DFT results

Formula & Symmetry & Functional & Result \\
\hline
YSc$_{2}$In & Immm, #71 & r²SCAN & NN Sc–In separation 3.06 angstrom; NN Y–In separation 3.17 angstrom \\
C$_{6}$H$_{16}$Cl$_{4}$CoN$_{2}$ & C2/c, #15 & r2SCAN+rVV10 & NN N–H separation 1.03 angstrom; NN H–C separation 1.09 angstrom; NN H–Cl separation 2.12 angstrom; NN Co–Cl separation 2.25 angstrom \\
Cs$_{5}$Au$_{2}$O & Cmcm, #63 & r²SCAN & NN Cs–O separation 2.76 angstrom; NN Cs–Au separation 3.52 angstrom \\
HfIr$_{2}$Zn & P4/mmm, #123 & r²SCAN & NN Hf–Ir separation 2.73 angstrom; NN Ir–Zn separation 2.73 angstrom \\
YZr$_{2}$Ru$_{3}$ & P4/mmm, #123 & r²SCAN & NN Zr–Ru separation 2.78 angstrom; NN Y–Ru separation 2.97 angstrom \\
Sr3Au2Si4 & C2/m & r²SCAN & Si–Si nearest-neighbor distance 2.34 angstrom; NN Au–Si separation 2.45 angstrom; NN Sr–Si separation 3.34 angstrom \\
YNiGa$_{2}$Al$_{4}$ & P4/mmm, #123 & r²SCAN & Ga–Ga nearest-neighbor distance 2.39 angstrom; NN Ni–Al separation 2.44 angstrom; NN Y–Ga separation 3.13 angstrom \\
Sc$_2$NaF$_7$ & Cmmm & r²SCAN & NN Sc–F separation 2.01 angstrom; NN Na–F separation 2.77 angstrom \\